1. fluorinated monoclinic HfO2(001), with 7.6 bridging F per nm², surface Hf atom (bonded to 4 O and 2 F, and to O of the adsorbate; 1.1 Å below the adsorbate-free surface's top heavy atom) beside intact adsorbed CO2, coverage 0.95 per nm²: r2SCAN ΔSCF on r2SCAN+rVV10 geometries (remark: its lab check passed, but had no case like this; one of several forms of this termination; the surface is metastable, as it has a lower form; less sure for a transition metal in a compound) core-level Hf 4f7/2 binding-energy shift (relative to the substrate's own line) 0.23 eV, initial-state part of the Hf 4f7/2 shift (relative to the substrate's own line) -0.08 eV, final-state (screening) part of the Hf 4f7/2 shift (relative to the substrate's own line) 0.31 eV